First-principles data

Q: What does r2SCAN+rVV10 give for W₄O₆I₅Br₃ (space group P1)?
A: The mean Br NN distance is 2.572 angstrom.

Q: What does r2SCAN meta-GGA give for Cs₂AgAuBr₃Cl₃ (space group Fmm2)?
A: The mean Br NN distance is 2.503 angstrom.

Task: estimate the rev-vdW-DF2 result for Ta₂Ga₂O₂BrCl₇ (space group P1).
Answer: mean Br NN distance 2.609 angstrom

Q: What does r2SCAN+rVV10 give for W₂O₃Br₄ (space group C2/m)?
A: The mean Br NN distance is 2.557 angstrom.

Q: What does HSE06 hybrid DFT give for CsIBr (space group Cm)?
A: The mean Br NN distance is 2.735 angstrom and the mean I NN distance is 3.126 angstrom.

Task: estimate the HSE06+D3 result for OsHBr6 (space group C2/m).
Answer: mean Br NN distance 2.182 angstrom

Task: estimate the DFT (PBEsol) result for Tl₂HfCl₄Br₂ (space group C2/m).
Answer: mean Br NN distance 2.612 angstrom

Task: estimate the HSE06 hybrid DFT result for Cs₄Ca₂Cl₄I₃Br (space group Amm2).
Answer: mean Br NN distance 2.870 angstrom

Task: estimate the HSE06 hybrid DFT result for Cs4Pb4I9Br3 (space group Pm).
Answer: mean Br NN distance 3.105 angstrom and mean I NN distance 3.185 angstrom

Task: estimate the DFT (PBEsol) result for RbLiH₂Br₃Cl (space group P1).
Answer: mean Br NN distance 1.750 angstrom